- wurtzite AlN: PBEsol on HSE06 bands with spin–orbit coupling electron mobility at 300 K (mean over directions) 799.8 cm²/(V s), electron mobility at 300 K (in the basal plane) 921.4 cm²/(V s), electron mobility at 300 K (along c) 556.5 cm²/(V s), electron mobility at 300 K (along the stress) 921.4 cm²/(V s), electron mobility at 300 K (across the stress, on average) 739.0 cm²/(V s), hole mobility at 300 K (mean over directions) 69.03 cm²/(V s); vs expt.: electron mobility 426 cm²/(V s), hole mobility 14 cm²/(V s) (wurtzite, highest value)
- rock salt CaSe (Fm-3m, cubic), uniaxial ε_[001] = +2.25%, ε_⊥ = 0: optB88-vdW (remark: doubtful) electron effective mass 0.40 electron masses
- AlB₃N₄ (P-43m, cubic): LDA volume 6.8 Å³ per atom
- InAl2BN4 (P-42m): GGA-PBEsol volume 10.2 Å³ per atom
- AlB2N2P (I-4m2): rev-vdW-DF2 electron effective mass 0.36 electron masses
- 2H-LiNbS₂ (P6₃/mmc, hexagonal): TASK hole mass (harmonic mean over directions) 0.527 m_e
- zinc-blende CdTe (F-43m), +0.5% biaxial strain in the (001) plane: GGA-PBEsol bulk modulus 41 GPa; vs expt.: unstrained CdTe (zincblende, F-43m): bulk modulus 42.4 GPa
- zinc blende BeTe: GGA-PBE volume 22.7 Å³ per atom